{"formula": "LaNiGa3", "sg": "I-4m2", "xc": "rMS-RPBEl", "computed band gap [eV]": 0.00}
{"formula": "MoSTe", "sg": "R3m, #160", "case": "-1% isotropic strain within the (0001) plane", "xc": "r²SCAN+D3(BJ)", "computed band gap [eV]": 0.62}
{"formula": "Ta3Mo4", "sg": "R3m", "xc": "DFT-HSE06", "computed band gap [eV]": 0.00}
{"formula": "BiNO₂F₆", "sg": "Cmmm, #65", "case": "3 GPa", "xc": "HSE06+D3", "computed band gap [eV]": 5.17}
{"formula": "MgSiO3", "sg": "Ibam", "case": "+3.38% shear strain between [001] and [010]", "xc": "GW (G₀W₀@r²SCAN)", "computed band gap [eV]": 7.34, "experimental value": "unstrained MgSiO3 (enstatite, Pbca): band gap = 8.8 eV (300 K, normal-incidence specular reflectance)"}
{"formula": "calcite CaCO₃", "case": "ε_biax = +2.25% in the (10-10) plane, all other strains zero", "xc": "evGW0@r²SCAN", "computed band gap [eV]": 8.17}
{"formula": "CdSnZn₂Te₄", "sg": "I-4, #82", "case": "ε_[001] = -1.5%, uniaxial", "xc": "DFT-HSE06", "computed band gap [eV]": 0.89}
{"formula": "In₂GaAlP₄", "sg": "Amm2, #38", "xc": "DFT-HSE06", "computed band gap [eV]": 1.98, "experimental value": "Al0.25Ga0.25In0.5P (alloy, F-43m): band gap = 2.25 eV (disordered alloy, at direct-indirect crossover composition)"}
{"formula": "AlB2PAs2", "sg": "Imm2", "xc": "DFT-HSE06", "computed band gap [eV]": 1.37}
{"formula": "Li₃As", "sg": "P6₃/mmc, #194", "xc": "RS-DDH", "computed band gap [eV]": 1.27}
{"formula": "Fe2Ni", "sg": "C2/m", "xc": "HSE12s", "computed band gap [eV]": 0.00}
{"formula": "CdHgZnTe₃", "sg": "P3m1, #156", "xc": "M08-HX", "remark": "doubtful: differences from other cells or methods may come from unequal k-meshes, smearings or other settings", "computed band gap [eV]": 3.34}
{"formula": "Ag₃SO₄F", "sg": "P-43m, #215", "case": "ε_[110] = -3%, uniaxial", "xc": "DD-RSH-CAM", "computed band gap [eV]": 4.76}
{"formula": "RbScTe2", "sg": "P63/mmc", "xc": "DFT-r2SCAN", "computed band gap [eV]": 1.21}
{"formula": "MoO₃-II", "sg": "P2₁/m, #11", "case": "ε_[001] = +1.5%, uniaxial", "xc": "HISS+SOC", "computed band gap [eV]": 3.86, "experimental value": "unstrained MoO3 (α, orthorhombic): band gap = 3.0 eV (bulk, approximate value)"}
{"formula": "InVO4", "sg": "Cmcm", "case": "+1.5% shear strain between [010] and [001]", "xc": "SOGGA11-X", "computed band gap [eV]": 6.99}